At the HSE06+rVV10 on r2SCAN+rVV10 geometries level, single Re atom on free-standing ML 1H-MoS2 with an in-plane S divacancy, both vacancies in the top face at adjacent sites (remark: the same calculation in r2SCAN+rVV10 missed its lab check; a lower state that displaces an atom of the sheet isn't counted) shows an energy relative to an adatom on the pristine sheet (at its deepest site) of -3.47 eV. At the RPBE on r2SCAN+rVV10 geometries level, one Re atom on free-standing graphene with a six-atom hole (one ring) whose 6 rim atoms are replaced by O (remark: the same calculation in r2SCAN+rVV10 missed its lab check) shows an energy relative to an adatom on the pristine sheet (at the transition state for passing through) of 0.45 eV. At the rev-vdW-DF2 on r2SCAN+rVV10 geometries level, one Re atom on freestanding single-layer h-BN with an isolated N monovacancy (remark: the same calculation in r2SCAN+rVV10 missed its lab check) shows an energy relative to an adatom on the pristine sheet (at its deepest site) of -5.38 eV and an energy relative to an adatom on the pristine sheet (at the transition state for passing through) of -1.69 eV.